Computed values

Task: estimate the r²SCAN+rVV10 result for monoclinic Ba5 Cr1 N5(1 1 0) [C2/m] (top layer N, then Ba and Ba).
Answer: work function Φ 2.16 eV

Q: What does r²SCAN with HSE06 band edges give for the point defect F_O in γ-tellurium(IV) oxide (4a site at x = 0.17, y = 0.25, z = 0.22, growth conditions giving the lowest defect formation energy)?
A: The defect formation enthalpy with the Fermi energy at midgap is 0.36 eV.